## ZnInGaO4 (R3m), Sc on Zn's site, in the growth that favours it most, with chemical potentials relative to the elements of -5.05 eV for Sc and -0.21 eV for Zn
r2SCAN with HSE06 band edges + a hydrogenic model with r2SCAN's band mass results
remark: not checked against measurements
formation energy E_f of the defect with charge 0 for a Fermi level at the top of the valence band: 0.35 eV

## a-SiO2 (4.1 OH/nm²), reaction O-H* + MoCp2H2 → O-MoH(C5H5)2* + H2 (MoCp2H2 = bis(cyclopentadienyl)dihydridomolybdenum) at a full inhibitor layer of bis(dimethylamino)dimethylsilane (bound by SiMe2(NMe2)2 + H* → SiC4H12N* + C2H7N; 2.1 per nm²), lateral cell area: 1.45 nm²
HSE06-D3(BJ)//r2SCAN+rVV10 results
remark: not checked against measurements; one patch of a glass that a learned potential made; the separated products may be too high; the slab has a lower form
overall reaction energy, separated reactants to separated products: 0.61 eV

## a-HfO2 (6.7 OH/nm²), SnCl4 adsorbed, 10 Pa gas pressure, 1.19 nm² cell
transition-state theory on HSE06-D3(BJ)//r2SCAN+rVV10 results
remark: not checked against measurements; one patch of a glass that a learned potential made
log10 θeq of the intact molecule at 250 °C, neglecting reactions: 0.0